When trigonal Cu2CaBaAs2 [P-3m1] is calculated with PET-OMAD-S (machine-learned potential) (remark: without LO-TO splitting), the top optical phonon is 205 cm⁻¹.
When tetragonal AlZn2PN4 [I-4] is calculated with MACE-MPA-0 (machine-learned potential) (remark: without LO-TO splitting), the top optical phonon is 821 cm⁻¹.